Compound; Case; Theory; Remark; Result
bare Ir(111); "band of the C-C stretch of CH bonded to two C and Pt (the 2nd highest in wavenumber of 3 such; one mode per cell) at the reacting site after the step Pt(MeCp)Me3 → C9H15Pt* + H* (Pt(MeCp)Me3 dissociates at a C-H bond of the ring's methyl), 1.0 nm² cell"; DFT-PBEsol; the product may have lower forms; average length of the bonds undergoing the stretching vibration 1.432 Å
β-Si3N4(0001) covered with NH2 (6.0 nm⁻²) and NH (6.0 nm⁻²); band of the Si-N stretch of NH2 bonded to Hf and Si (one mode per cell) at the reacting site before the step N-Hf(NH2)(NEtMe)2* + NH3 → N-Hf(NH2)2(NEtMe)* + HNEtMe (earlier: Hf(NEtMe)4 binds at N-H and loses NEtMe as HNEtMe, then NH3 replaces the grafted group's NEtMe with NH2, releasing HNEtMe), in-plane cell area of 1.5 nm²; DFT-PBEsol; -; average length of the bonds undergoing the stretching vibration 1.764 Å
a-InGaZnO4 (6.9 OH/nm²); "band of the Mo-O stretch of O bonded to Ga and Mo (the higher in wavenumber of 2 such; one mode per cell) at the reacting site after the step O-MoO2Cl* + H2O → O-MoO2(OH)* + HCl (earlier: MoO2Cl2 binds at O-H and loses Cl as HCl), in-plane cell area of 1.2 nm²"; rev-vdW-DF2; "one small patch, and a learned potential made the glass; the product may have lower forms"; average length of the bonds undergoing the stretching vibration 1.742 Å
bare silicon (001) surface with a 2×1 reconstruction; band of the symmetric Si-Cl stretch of Cl bonded to Si (one mode per cell) at the reacting site after the step SiCl2(g) → SiCl2* (at neighbouring atoms of two dimers in one row (bare Ge and bare Ge)), in-plane cell area of 2.4 nm²; rev-vdW-DF2; the product may have lower forms; average length of the bonds undergoing the stretching vibration 2.088 Å
α-cristobalite SiO2(101) surface with 4.9 single silanol groups per nm²; band of the Si-O stretch of OH bonded to Hf and Si (one mode per cell) at the reacting site after the step Hf-O-H* + HfCl4 → Hf-O-HfCl3* + HCl (earlier: HfCl4 binds at O-H and loses Cl as HCl, then H2O replaces the grafted group's Cl with OH, releasing HCl (three times)), in-plane cell area of 1.6 nm²; rev-vdW-DF2; the product may have lower forms; average length of the bonds undergoing the stretching vibration 1.700 Å
hydroxylated m-HfO2(001) with 7.6 bridging OH/nm²; "band of the antisymmetric Hf-O stretch of O bonded to three Hf (the 2nd highest in wavenumber of 3 such; one mode per cell) at the reacting site after the step O-H* + O-HfCl3* → (O)2HfCl2* + HCl (earlier: HfCl4 binds at O-H and loses Cl as HCl; one surface proton had also moved), in-plane cell area of 1.1 nm²"; r2SCAN+rVV10; the product may have lower forms; "average length of the bonds undergoing the stretching vibration 2.042 Å; Cartesian interatomic force constant along the bond 10.9 eV/Å²; relative weight of the specified vibration in the band 56 %"
pristine Ru(0001) slab; "band of the C-C stretch of CH bonded to two C and Ru (mixed with the bend of CH bonded to two C and Ru; the highest in wavenumber of 4 such; one mode per cell) at the reacting site after the step C5H5* → C5H4* + H* (earlier: Cp is adsorbed alone), in-plane cell area of 1.0 nm²"; r2SCAN+rVV10; the product may have lower forms; "average length of the bonds undergoing the stretching vibration 1.416 Å; Cartesian interatomic force constant along the bond 28.6 eV/Å²; relative weight of the specified vibration in the band 56 %"
pristine Mo(110) slab; band of the Si-H stretch of SiH bonded to three Mo (one mode per cell) at the reacting site before the step Cl* + SiH3* → SiH3Cl (earlier: SiH3Cl dissociates at its bond to Cl), in-plane cell area of 1.1 nm²; DFT-PBEsol; -; average length of the bonds undergoing the stretching vibration 1.500 Å
hydroxylated α-Al2O3(0001), with 15.3 bridging OH per nm²; band of the antisymmetric C-H stretch of CH2 bonded to C and Ru (2 modes per cell) at the reacting site after the step Ru(dmbd)(CO)3 → Ru(dmbd)(CO)2* + CO (dmbd = 2,3-dimethylbutadiene), 1.4 nm² cell; r2SCAN+rVV10; the product may have lower forms; "average length of the bonds undergoing the stretching vibration 1.089 Å; Cartesian interatomic force constant along the bond 31.2 eV/Å²"
amorphous Si2N2O with 1.7 NH2, 3.4 OH and 3.4 NH per nm²; band of the O-H stretch of OH bonded to Si (one mode per cell), 1.2 nm² cell; r2SCAN+rVV10; one small patch, and a learned potential made the glass; "average length of the bonds undergoing the stretching vibration 0.963 Å; Cartesian interatomic force constant along the bond 49.6 eV/Å²"
AlN(10-10) with NH2 and H coadsorbed one per site on all first-layer Al and N atoms respectively; band of the symmetric N-H stretch of weakly hydrogen-bonded NH2 bonded to Hf (one mode per cell) at the reacting site before the step N-H* + N-Hf(NH2)3* → (N)2Hf(NH2)2* + NH3 (earlier: HfCl4 binds at N-H and loses Cl as HCl, then NH3 replaces the grafted group's Cl with NH2, releasing HCl (three times)), in-plane cell area of 0.9 nm²; rev-vdW-DF2; -; average length of the bonds undergoing the stretching vibration 1.025 Å
bare InP(110); "band of the symmetric Hf-Cl stretch of Cl bonded to Hf and In (mixed with the Hf-P stretch of P bonded to Hf and three In; one mode per cell) at the reacting site after the step HfCl4 → HfCl3* + Cl*, 1.5 nm² cell"; r2SCAN+rVV10; the product may have lower forms; average length of the bonds undergoing the stretching vibration 2.337 Å
pristine Al(111) slab; "band of the Al-Mo stretch of Mo bonded to four Al, two Cl and O (mixed with the motion of the slab's own bonds; one mode per cell) at the reacting site after the step MoO2Cl2 → MoOCl2* + O*, in-plane cell area of 1.1 nm²"; r2SCAN+rVV10; the product may have lower forms; "average length of the bonds undergoing the stretching vibration 2.630 Å; Cartesian interatomic force constant along the bond 4.2 eV/Å²"
(001)-oriented Si0.75Ge0.25 (2×1 surface, H-capped apart from the active site); band of the antisymmetric Si-H stretch of SiH3 bonded to Si (4 modes per cell) at the reacting site after the step Si2H6(g) → SiH3* + SiH3* (at the two atoms of one dimer (bare Si and bare Si)), in-plane cell area of 2.4 nm²; rev-vdW-DF2; the product may have lower forms; average length of the bonds undergoing the stretching vibration 1.498 Å
TiN(111) with a full layer of O where the next N would be and H on 1/3 of those O; band of the symmetric C-H stretch of CH3 bonded to Si (3 modes per cell) at the reacting site after the step O-H* + SiMe3(NMe2) → O-SiMe3* + HNMe2, in-plane cell area of 0.9 nm²; rev-vdW-DF2; "an idealized termination; the product may have lower forms"; average length of the bonds undergoing the stretching vibration 1.103 Å
Ge(100)-(2×1), with one H on each dimer atom; "band of the N-C stretch of CH2 bonded to C and N (mixed with the C-C stretch of CH3 bonded to C; the lower in wavenumber of 2 such; one mode per cell) at the reacting site after the step Ge-H* + Hf(NEtMe)4 → Ge-NEtMe* + HfH(NEtMe)3, 1.3 nm² cell"; rev-vdW-DF2; the product may have lower forms; average length of the bonds undergoing the stretching vibration 1.464 Å
4H-SiC(0001):H (1 H per top Si); "band of the symmetric Hf-N stretch of N bonded to two C and Hf (mixed with the rock of CH3 bonded to N; symmetric N-C stretch of CH3 bonded to N; one mode per cell) at the reacting site after the step Si-H* + Hf(NMe2)4 → Si-Hf(NMe2)3* + HNMe2, in-plane cell area of 1.0 nm²"; r2SCAN+rVV10; the product may have lower forms; "average length of the bonds undergoing the stretching vibration 2.020 Å; Cartesian interatomic force constant along the bond 18.8 eV/Å²; relative weight of the specified vibration in the band 38 %"
adsorbate-free MgO(100); "band of the Mg-N stretch of N bonded to two C and Mg (mixed with the skeletal bend at N bonded to two C and Mg; motion of the slab's own bonds; one mode per cell) at the reacting site after the step SiMe3(NMe2) → SiMe3* + NMe2*, in-plane cell area of 1.4 nm²"; rev-vdW-DF2; the product may have lower forms; average length of the bonds undergoing the stretching vibration 2.077 Å
zinc-blende ZnS(110), with one H2S for each top Zn, a third of them split into SH and H; band of the symmetric S-H stretch of hydrogen-bonded SH2 bonded to Zn (one mode per cell) at the reacting site after the step S-H* + MoO2Cl2 → S-MoO2Cl* + HCl, 1.2 nm² cell; rev-vdW-DF2; the product may have lower forms; average length of the bonds undergoing the stretching vibration 1.384 Å
adsorbate-free GaN(10-10); "band of the Ga-N stretch of N bonded to three Ga and Hf (mixed with the antisymmetric Hf-N stretch of N bonded to three Ga and Hf; symmetric Ga-N stretch of N bonded to three Ga and Hf; the lower in wavenumber of 2 such; one mode per cell) at the reacting site after the step HfCl4 → HfCl3* + Cl*, in-plane cell area of 1.0 nm²"; rev-vdW-DF2; the product may have lower forms; average length of the bonds undergoing the stretching vibration 2.015 Å